Simulation summary

With DFT-PBEsol, we obtain for AlBSb2 in P3m1, no. 156 a formation energy from the elements of 0.34 eV/atom.
Calculations on Pt3RuGe2Si2 in Pm, no. 6 with DFT-PBEsol yield a formation energy from the elements of -0.61 eV/atom.
With DFT-PBEsol, we obtain for YAlO3 in R-3c (started as R-3c) a formation energy from the elements of -3.39 eV/atom. Experiment gives YAlO3 (perovskite, Pnma) a formation enthalpy of -1813.4 kJ/mol (298 K).
With MACE-MPA-0 (machine-learned potential), we obtain for Mg4GeSiO8 in I-4, no. 82 a formation energy from the elements of -2.68 eV/atom.
Calculations on TaVN2 in P-6m2, no. 187 with DFT-r2SCAN (remark: doubtful: it includes the strain energy of another functional's geometry) yield a formation energy from the elements of -1.31 eV/atom.
With DFT-r2SCAN, we obtain for V6PtSi in Pm-3, no. 200 (remark: doubtful: it includes the strain energy of another functional's geometry) a formation energy from the elements of -0.47 eV/atom.
Calculations on ordered CdSe0.5Te0.5 in P-4m2, no. 115 with DFT-PBEsol yield a formation energy from the elements of -0.46 eV/atom.
With DFT-PBEsol, we obtain for Co3NiSi8 in Cmmm, no. 65 a formation energy from the elements of -0.58 eV/atom.
Calculations on InGaBiI in P63mc, no. 186 with SevenNet-l3i5 (machine-learned potential) (remark: doubtful: it includes the strain energy of another functional's geometry) yield a formation energy from the elements of -0.02 eV/atom.
With DFT-r2SCAN, we obtain for Heusler AuCuZn2 in Fm-3m, no. 225 (remark: doubtful: it includes the strain energy of another functional's geometry) a formation energy from the elements of -0.15 eV/atom.
Calculations on BiSbSTe2 in R3m, no. 160 with PET-OMat-S (machine-learned potential) yield a formation energy from the elements of 0.06 eV/atom.
With DFT (LDA), we obtain for Au2PbPAs in Amm2, no. 38 (remark: doubtful: it includes the strain energy of another functional's geometry) a formation energy from the elements of -0.01 eV/atom.
With rev-vdW-DF2, we obtain for Sn2MgSe3 in P4/nmm a formation energy from the elements of -0.51 eV/atom.
Calculations on LaAg3Si2 in P6/mmm with DFT-r2SCAN (remark: doubtful: it includes the strain energy of another functional's geometry) yield a formation energy from the elements of -0.09 eV/atom.
Calculations on HfTi5Si6 in Pmmm, no. 47 with DFT-r2SCAN yield a formation energy from the elements of -0.50 eV/atom.
Calculations on Ho2DyMn in Pnma, no. 62 with DFT-PBE yield a formation energy from the elements of 0.10 eV/atom.